DFT results

TbCoGe$_{2}$ (terbium cobalt germanide) (space group Cmcm) was studied in r2SCAN, where its formation energy from the elements equals -0.63 eV/atom.

Within VASP (PBEsol), MoTe2, doped with 10^16.48 cm⁻³ Zr, grown at 800 °C with anion share 0.35 (remark: in holes, at the solubility limit) is found to have a base-10 logarithm of the doping limit per cm³ of 19.06.

Within HSE06, ZnBeS$_{2}$ (zinc beryllium sulfide) (space group Pna2$_{1}$) is found to have a calculated E$_{g}$ of 4.66 eV.

Within PBE, the (001) surface of SrRu$_{2}$As$_{2}$ (strontium ruthenium arsenide) (space group I4/mmm) is found to have an E$_{surf}$ of 0.64 J/m^2.